DFT results

Crystal, System, Method, Remark, Result
95.8TiO₂-4.2La₂O₃ glass (mol%), -, r2SCAN+rVV10, a learned potential made the glass, "cv (harmonic, 500 K) 0.753 J/(g K); cv (harmonic, 600 K) 0.781 J/(g K)"
Ga₄₀O₆₀ glass, "copper in an interstitial position (Cuᵢ), site-averaged", HSE, this method failed its lab check; a learned potential made the glass, trap level Et − Ev (+2/+1) 2.06 eV; trap depth Ec − Et (+2/+1) 1.69 eV
Ge₄₅Te₅₀Se₅ glass, -, r2SCAN+rVV10, a learned potential made the glass; this method failed its lab check; its conductivities tend to be low, 100 K thermal conductivity by the Allen-Feldman (AF) method 0.161 W/(m K); 150 K thermal conductivity by the Allen-Feldman (AF) method 0.169 W/(m K); 200 K thermal conductivity by the Allen-Feldman (AF) method 0.172 W/(m K); 250 K thermal conductivity by the Allen-Feldman (AF) method 0.173 W/(m K); 400 K thermal conductivity by the Allen-Feldman (AF) method 0.175 W/(m K); 500 K thermal conductivity by the Allen-Feldman (AF) method 0.175 W/(m K)
Ge₂₈Sn₈Te₆₄ glass, -, r2SCAN+rVV10, a learned potential made the glass; this method failed its lab check; its conductivities tend to be low, 100 K thermal conductivity by the Allen-Feldman (AF) method 0.142 W/(m K); 150 K thermal conductivity by the Allen-Feldman (AF) method 0.147 W/(m K); 200 K thermal conductivity by the Allen-Feldman (AF) method 0.149 W/(m K); 250 K thermal conductivity by the Allen-Feldman (AF) method 0.150 W/(m K); 400 K thermal conductivity by the Allen-Feldman (AF) method 0.151 W/(m K); 500 K thermal conductivity by the Allen-Feldman (AF) method 0.151 W/(m K)
76.7SiO₂-11.1B₂O₃-12.2ZnO glass (mol%), -, r2SCAN with HSE06's shift, a learned potential made the glass, theoretical Tauc band gap 6.186 eV; n(633 nm) 1.482
66.4Ta₂O₅-27.6TiO₂-6Nb₂O₅ glass (mol%), -, r2SCAN+rVV10, a learned potential made the glass; this method failed its lab check; its conductivities tend to be low, 600 K thermal conductivity by the Allen-Feldman (AF) method 0.861 W/(m K)
60SiO₂-40ZnO glass (mol%), -, r2SCAN+rVV10, a learned potential made the glass, ρ 3.231 g/cm3; Young's modulus of elasticity 67.731 GPa; avg. CN of cations 4.035; average distance between bonded atoms 1.768 angstrom; formation energy per atom -2.518 eV atom⁻¹
amorphous Si54La46 oxynitride with 40% N, -, a learned potential, -, ρ 4.748 g/cm3; atomic number density 69.758 atoms/nm³; cation coordination number (average) 5.449
52HfO₂-48TiO₂ glass (mol%), -, r2SCAN with HSE06's shift, a learned potential made the glass, theoretical Tauc band gap 4.156 eV; n(633 nm) 2.271
Ge₃₅Sb₁₄Se₅₁ glass, -, r2SCAN+rVV10, a learned potential made the glass; this method failed its lab check; its conductivities tend to be low, Allen–Feldman thermal conductivity κAF at 300 K 0.175 W/(m K); thermal diffusivity coefficient at 300 K 0.125 mm²/s
87.6SiO₂-12.4La₂O₃ glass (mol%), -, r2SCAN+rVV10, a learned potential made the glass; this method failed its lab check; its conductivities tend to be low, 100 K thermal conductivity by the Allen-Feldman (AF) method 0.358 W/(m K); 150 K thermal conductivity by the Allen-Feldman (AF) method 0.487 W/(m K); 200 K thermal conductivity by the Allen-Feldman (AF) method 0.580 W/(m K); 250 K thermal conductivity by the Allen-Feldman (AF) method 0.647 W/(m K); 400 K thermal conductivity by the Allen-Feldman (AF) method 0.770 W/(m K); 500 K thermal conductivity by the Allen-Feldman (AF) method 0.815 W/(m K)
Si₄₀N₄₀O₂₀ glass, "silicon-site scandium (Sc_Si), average over sites, Fermi level at the valence band maximum, relative to hcp Sc and Si", r²SCAN, the same calculation in HSE06 failed its lab check in oxides; a learned potential made the glass, E_form for charge state 0 0.07 eV; E_form for charge state -1 0.45 eV
Ge₂₅As₁₄Se₆₁ glass, -, r2SCAN+rVV10, a learned potential made the glass, "cv (harmonic, 500 K) 0.318 J/(g K); cv (harmonic, 600 K) 0.320 J/(g K)"
La₁₈.₁₈Hf₁₈.₁₈O₆₃.₆₄ glass, "silver in an interstitial position (Agᵢ), site-averaged", HSE, this method missed its lab check; a learned potential made the glass; only 1 of 6 sites gave a value, vertical trap level above the valence band edge for q = +1 → 0 4.95 eV; vertical trap depth below the conduction band edge for q = +1 → 0 0.30 eV
Co₅₁Fe₂₉P₂₀ glass, -, r²SCAN, a learned potential made the glass; this method failed its lab check, phonon contribution to the thermal conductivity at 300 K 0.88 W/(m K)
Ga₁₈S₄₉Se₃₃ glass, -, r2SCAN+rVV10, a learned potential made the glass, ρ 3.38 g/cm3